Formula & System & Functional & Remark & Segregation energy from the same defect in bulk Al3Sc (negative if bound) [eV] \\
\hline
diffusion of the Sc self-interstitial along the coincidence interface of Al3Sc(111) with N-terminated wurtzite AlN(000-1) & matched at 4:13 surface cells, rotated by 13.9°, AlN strained by 3.2% and 3.2% & GGA-PBEsol & the same calculation in r2SCAN missed its lab check; an idealized interface; the defect's lowest form includes an antisite, and might come apart & -4.22 \\
diffusion of the interstitial C along the coincidence interface of Al3Sc(111) with N-terminated TiN(111) & matched at 1:4 surface cells, rotated by 0°, TiN strained by -3.4% and -3.4% & RPBE & the same calculation in r2SCAN missed its lab check; an idealized interface & -0.10 \\